Calculated properties

cubic In2O3, F_{i}–F_{i} pair, charge -1, spin 1/2, about C1 symmetry, nucleus: In with 6 O at 2.07 to 2.21 Å, 2.13 Å from the atom with the most spin; HSE06 hybrid DFT (remark: the isotropic part lacks core polarization); principal ¹¹⁵In hyperfine coupling constant of smallest magnitude: -90.7 MHz; intermediate-magnitude principal value of the ¹¹⁵In hyperfine tensor: -93.4 MHz; ¹¹⁵In HFC tensor principal value of greatest magnitude: -98.3 MHz